Computed values

[binary-encounter-Bethe (BEB) theory on Hartree-Fock orbitals with an ωB97M-V threshold] gaseous In(vinyl), name: vinylindium (remark: not checked against measurements): electron-impact ionization rate coefficient (Maxwellian electrons, kT = 2 eV) = 8.4e-16 m³/s, electron-impact ionization rate coefficient (Maxwellian electrons, kT = 3 eV) = 4.6e-15 m³/s, electron-impact ionization rate coefficient (Maxwellian electrons, kT = 5 eV) = 2.1e-14 m³/s, electron-impact ionization rate coefficient (Maxwellian electrons, kT = 10 eV) = 8.4e-14 m³/s
[binary-encounter-Bethe (BEB) theory on Hartree-Fock orbitals with an ωB97M-V threshold] gaseous TiF2(NMe2), name: (dimethylamido)difluorotitanium (remark: not checked against measurements; Hartree-Fock's electronic state may differ from DFT's): electron-impact ionization rate coefficient (Maxwellian electrons, kT = 2 eV) = 3.1e-16 m³/s, electron-impact ionization rate coefficient (Maxwellian electrons, kT = 3 eV) = 2e-15 m³/s, electron-impact ionization rate coefficient (Maxwellian electrons, kT = 5 eV) = 1.3e-14 m³/s, electron-impact ionization rate coefficient (Maxwellian electrons, kT = 10 eV) = 7e-14 m³/s
[binary-encounter-Bethe (BEB) theory on Hartree-Fock orbitals with an ωB97M-V threshold] gaseous BH3(SMe2), name: (dimethyl sulfide)trihydridoboron (remark: not checked against measurements): electron-impact ionization rate coefficient (Maxwellian electrons, kT = 2 eV) = 2.6e-16 m³/s, electron-impact ionization rate coefficient (Maxwellian electrons, kT = 3 eV) = 2.3e-15 m³/s, electron-impact ionization rate coefficient (Maxwellian electrons, kT = 5 eV) = 1.6e-14 m³/s, electron-impact ionization rate coefficient (Maxwellian electrons, kT = 10 eV) = 8.5e-14 m³/s
[binary-encounter-Bethe (BEB) theory on Hartree-Fock orbitals with an ωB97M-V threshold] gaseous CF2=CH, name: 2,2-difluorovinyl radical (remark: not checked against measurements): electron-impact ionization rate coefficient (Maxwellian electrons, kT = 2 eV) = 5.7e-17 m³/s, electron-impact ionization rate coefficient (Maxwellian electrons, kT = 3 eV) = 5.3e-16 m³/s, electron-impact ionization rate coefficient (Maxwellian electrons, kT = 5 eV) = 4e-15 m³/s, electron-impact ionization rate coefficient (Maxwellian electrons, kT = 10 eV) = 2.6e-14 m³/s
[binary-encounter-Bethe (BEB) theory on Hartree-Fock orbitals with an ωB97M-V threshold] gaseous SnOI, name: iodooxotin (remark: not checked against measurements): electron-impact ionization rate coefficient (Maxwellian electrons, kT = 2 eV) = 5.2e-16 m³/s, electron-impact ionization rate coefficient (Maxwellian electrons, kT = 3 eV) = 3.7e-15 m³/s, electron-impact ionization rate coefficient (Maxwellian electrons, kT = 5 eV) = 2.1e-14 m³/s, electron-impact ionization rate coefficient (Maxwellian electrons, kT = 10 eV) = 9e-14 m³/s
[binary-encounter-Bethe (BEB) theory on Hartree-Fock orbitals with an ωB97M-V threshold] gaseous Hf(NH2)2(NMe2)2, name: diamidobis(dimethylamido)hafnium (remark: not checked against measurements; Hartree-Fock's electronic state may differ from DFT's): electron-impact ionization rate coefficient (Maxwellian electrons, kT = 2 eV) = 8.9e-16 m³/s, electron-impact ionization rate coefficient (Maxwellian electrons, kT = 3 eV) = 5.9e-15 m³/s, electron-impact ionization rate coefficient (Maxwellian electrons, kT = 5 eV) = 3.5e-14 m³/s, electron-impact ionization rate coefficient (Maxwellian electrons, kT = 10 eV) = 1.7e-13 m³/s
[binary-encounter-Bethe (BEB) theory on Hartree-Fock orbitals with an ωB97M-V threshold] gaseous Fe(allyl)2, name: bis(allyl)iron (remark: not checked against measurements; Hartree-Fock's electronic state may differ from DFT's): electron-impact ionization rate coefficient (Maxwellian electrons, kT = 2 eV) = 8.9e-16 m³/s, electron-impact ionization rate coefficient (Maxwellian electrons, kT = 3 eV) = 5.1e-15 m³/s, electron-impact ionization rate coefficient (Maxwellian electrons, kT = 5 eV) = 2.7e-14 m³/s, electron-impact ionization rate coefficient (Maxwellian electrons, kT = 10 eV) = 1.2e-13 m³/s
[binary-encounter-Bethe (BEB) theory on Hartree-Fock orbitals with an ωB97M-V threshold] gaseous Au(PF3), name: (trifluorophosphine)gold (remark: not checked against measurements; Hartree-Fock's electronic state may differ from DFT's): electron-impact ionization rate coefficient (Maxwellian electrons, kT = 2 eV) = 5.7e-16 m³/s, electron-impact ionization rate coefficient (Maxwellian electrons, kT = 3 eV) = 3e-15 m³/s, electron-impact ionization rate coefficient (Maxwellian electrons, kT = 5 eV) = 1.5e-14 m³/s, electron-impact ionization rate coefficient (Maxwellian electrons, kT = 10 eV) = 6.7e-14 m³/s
[binary-encounter-Bethe (BEB) theory on Hartree-Fock orbitals with an ωB97M-V threshold] gaseous Si(OMe)2(OiPr), name: isopropoxodimethoxosilicon (remark: not checked against measurements): electron-impact ionization rate coefficient (Maxwellian electrons, kT = 2 eV) = 4.8e-16 m³/s, electron-impact ionization rate coefficient (Maxwellian electrons, kT = 3 eV) = 3.3e-15 m³/s, electron-impact ionization rate coefficient (Maxwellian electrons, kT = 5 eV) = 2.1e-14 m³/s, electron-impact ionization rate coefficient (Maxwellian electrons, kT = 10 eV) = 1.2e-13 m³/s
[binary-encounter-Bethe (BEB) theory on Hartree-Fock orbitals with an ωB97M-V threshold] gaseous InH3(C2H4), name: (ethylene)trihydridoindium (remark: not checked against measurements): electron-impact ionization rate coefficient (Maxwellian electrons, kT = 2 eV) = 3.6e-16 m³/s, electron-impact ionization rate coefficient (Maxwellian electrons, kT = 3 eV) = 2.7e-15 m³/s, electron-impact ionization rate coefficient (Maxwellian electrons, kT = 5 eV) = 1.6e-14 m³/s, electron-impact ionization rate coefficient (Maxwellian electrons, kT = 10 eV) = 7.8e-14 m³/s
[binary-encounter-Bethe (BEB) theory on Hartree-Fock orbitals with an ωB97M-V threshold] gaseous Si(OtBu), name: (tert-butoxo)silicon (remark: not checked against measurements): electron-impact ionization rate coefficient (Maxwellian electrons, kT = 2 eV) = 1.4e-15 m³/s, electron-impact ionization rate coefficient (Maxwellian electrons, kT = 3 eV) = 6.1e-15 m³/s, electron-impact ionization rate coefficient (Maxwellian electrons, kT = 5 eV) = 2.7e-14 m³/s, electron-impact ionization rate coefficient (Maxwellian electrons, kT = 10 eV) = 1.2e-13 m³/s
[binary-encounter-Bethe (BEB) theory on Hartree-Fock orbitals with an ωB97M-V threshold] gaseous BH3(PMe3), name: trihydrido(trimethylphosphine)boron (remark: not checked against measurements): electron-impact ionization rate coefficient (Maxwellian electrons, kT = 2 eV) = 3.1e-16 m³/s, electron-impact ionization rate coefficient (Maxwellian electrons, kT = 3 eV) = 2.7e-15 m³/s, electron-impact ionization rate coefficient (Maxwellian electrons, kT = 5 eV) = 1.9e-14 m³/s, electron-impact ionization rate coefficient (Maxwellian electrons, kT = 10 eV) = 1e-13 m³/s
[binary-encounter-Bethe (BEB) theory on Hartree-Fock orbitals with an ωB97M-V threshold] gaseous CF3OCF3, name: bis(trifluoromethyl) ether (remark: not checked against measurements): electron-impact ionization rate coefficient (Maxwellian electrons, kT = 2 eV) = 8e-18 m³/s, electron-impact ionization rate coefficient (Maxwellian electrons, kT = 3 eV) = 1.7e-16 m³/s, electron-impact ionization rate coefficient (Maxwellian electrons, kT = 5 eV) = 2.6e-15 m³/s, electron-impact ionization rate coefficient (Maxwellian electrons, kT = 10 eV) = 2.7e-14 m³/s
[binary-encounter-Bethe (BEB) theory on Hartree-Fock orbitals with an ωB97M-V threshold] gaseous CHFBr2, name: dibromofluoromethane (remark: not checked against measurements): electron-impact ionization rate coefficient (Maxwellian electrons, kT = 2 eV) = 2.2e-16 m³/s, electron-impact ionization rate coefficient (Maxwellian electrons, kT = 3 eV) = 2e-15 m³/s, electron-impact ionization rate coefficient (Maxwellian electrons, kT = 5 eV) = 1.4e-14 m³/s, electron-impact ionization rate coefficient (Maxwellian electrons, kT = 10 eV) = 7.2e-14 m³/s
[binary-encounter-Bethe (BEB) theory on Hartree-Fock orbitals with an ωB97M-V threshold] gaseous GeH2Br2, name: dibromogermane (remark: not checked against measurements): electron-impact ionization rate coefficient (Maxwellian electrons, kT = 2 eV) = 2.9e-16 m³/s, electron-impact ionization rate coefficient (Maxwellian electrons, kT = 3 eV) = 2.7e-15 m³/s, electron-impact ionization rate coefficient (Maxwellian electrons, kT = 5 eV) = 1.8e-14 m³/s, electron-impact ionization rate coefficient (Maxwellian electrons, kT = 10 eV) = 9.1e-14 m³/s
[binary-encounter-Bethe (BEB) theory on Hartree-Fock orbitals with an ωB97M-V threshold] gaseous VCl3(SMe), name: trichloro(methanethiolato)vanadium (remark: not checked against measurements; Hartree-Fock's electronic state may differ from DFT's): electron-impact ionization rate coefficient (Maxwellian electrons, kT = 2 eV) = 3.7e-16 m³/s, electron-impact ionization rate coefficient (Maxwellian electrons, kT = 3 eV) = 3.2e-15 m³/s, electron-impact ionization rate coefficient (Maxwellian electrons, kT = 5 eV) = 2.3e-14 m³/s, electron-impact ionization rate coefficient (Maxwellian electrons, kT = 10 eV) = 1.2e-13 m³/s
[binary-encounter-Bethe (BEB) theory on Hartree-Fock orbitals with an ωB97M-V threshold] gaseous Ga(vinyl), name: vinylgallium (remark: not checked against measurements): electron-impact ionization rate coefficient (Maxwellian electrons, kT = 2 eV) = 6.3e-16 m³/s, electron-impact ionization rate coefficient (Maxwellian electrons, kT = 3 eV) = 3.6e-15 m³/s, electron-impact ionization rate coefficient (Maxwellian electrons, kT = 5 eV) = 1.8e-14 m³/s, electron-impact ionization rate coefficient (Maxwellian electrons, kT = 10 eV) = 7.3e-14 m³/s
[binary-encounter-Bethe (BEB) theory on Hartree-Fock orbitals with an ωB97M-V threshold] gaseous AlMe2(OtBu), name: (tert-butoxo)dimethylaluminium (remark: not checked against measurements): electron-impact ionization rate coefficient (Maxwellian electrons, kT = 2 eV) = 3.3e-16 m³/s, electron-impact ionization rate coefficient (Maxwellian electrons, kT = 3 eV) = 3.1e-15 m³/s, electron-impact ionization rate coefficient (Maxwellian electrons, kT = 5 eV) = 2.3e-14 m³/s, electron-impact ionization rate coefficient (Maxwellian electrons, kT = 10 eV) = 1.3e-13 m³/s
[binary-encounter-Bethe (BEB) theory on Hartree-Fock orbitals with an ωB97M-V threshold] gaseous IrCp(C2Me2), name: (2-butyne)(cyclopentadienyl)iridium (remark: not checked against measurements; Hartree-Fock's electronic state may differ from DFT's): electron-impact ionization rate coefficient (Maxwellian electrons, kT = 2 eV) = 1.3e-15 m³/s, electron-impact ionization rate coefficient (Maxwellian electrons, kT = 3 eV) = 8.1e-15 m³/s, electron-impact ionization rate coefficient (Maxwellian electrons, kT = 5 eV) = 4.3e-14 m³/s, electron-impact ionization rate coefficient (Maxwellian electrons, kT = 10 eV) = 2e-13 m³/s
[binary-encounter-Bethe (BEB) theory on Hartree-Fock orbitals with an ωB97M-V threshold] gaseous ZnMe(NHtBu), name: (tert-butylamido)(methyl)zinc (remark: not checked against measurements): electron-impact ionization rate coefficient (Maxwellian electrons, kT = 2 eV) = 5.8e-16 m³/s, electron-impact ionization rate coefficient (Maxwellian electrons, kT = 3 eV) = 3.9e-15 m³/s, electron-impact ionization rate coefficient (Maxwellian electrons, kT = 5 eV) = 2.4e-14 m³/s, electron-impact ionization rate coefficient (Maxwellian electrons, kT = 10 eV) = 1.3e-13 m³/s
[binary-encounter-Bethe (BEB) theory on Hartree-Fock orbitals with an ωB97M-V threshold] gaseous AlMe(OMe)2, name: dimethoxo(methyl)aluminium (remark: not checked against measurements): electron-impact ionization rate coefficient (Maxwellian electrons, kT = 2 eV) = 2.6e-16 m³/s, electron-impact ionization rate coefficient (Maxwellian electrons, kT = 3 eV) = 2.3e-15 m³/s, electron-impact ionization rate coefficient (Maxwellian electrons, kT = 5 eV) = 1.6e-14 m³/s, electron-impact ionization rate coefficient (Maxwellian electrons, kT = 10 eV) = 9.1e-14 m³/s
[binary-encounter-Bethe (BEB) theory on Hartree-Fock orbitals with an ωB97M-V threshold] gaseous SiEt3Cl, name: chlorotriethylsilane (remark: not checked against measurements): electron-impact ionization rate coefficient (Maxwellian electrons, kT = 2 eV) = 4.1e-16 m³/s, electron-impact ionization rate coefficient (Maxwellian electrons, kT = 3 eV) = 3.7e-15 m³/s, electron-impact ionization rate coefficient (Maxwellian electrons, kT = 5 eV) = 2.7e-14 m³/s, electron-impact ionization rate coefficient (Maxwellian electrons, kT = 10 eV) = 1.5e-13 m³/s
[binary-encounter-Bethe (BEB) theory on Hartree-Fock orbitals with an ωB97M-V threshold] gaseous AsF2Cl, name: chlorodifluoroarsine (remark: not checked against measurements): electron-impact ionization rate coefficient (Maxwellian electrons, kT = 2 eV) = 6.6e-17 m³/s, electron-impact ionization rate coefficient (Maxwellian electrons, kT = 3 eV) = 7.6e-16 m³/s, electron-impact ionization rate coefficient (Maxwellian electrons, kT = 5 eV) = 6.4e-15 m³/s, electron-impact ionization rate coefficient (Maxwellian electrons, kT = 10 eV) = 4.1e-14 m³/s
[binary-encounter-Bethe (BEB) theory on Hartree-Fock orbitals with an ωB97M-V threshold] gaseous Se(SiMe3)F, name: fluoro(trimethylsilyl)selenium (remark: not checked against measurements): electron-impact ionization rate coefficient (Maxwellian electrons, kT = 2 eV) = 4.6e-16 m³/s, electron-impact ionization rate coefficient (Maxwellian electrons, kT = 3 eV) = 3.4e-15 m³/s, electron-impact ionization rate coefficient (Maxwellian electrons, kT = 5 eV) = 2.1e-14 m³/s, electron-impact ionization rate coefficient (Maxwellian electrons, kT = 10 eV) = 1.1e-13 m³/s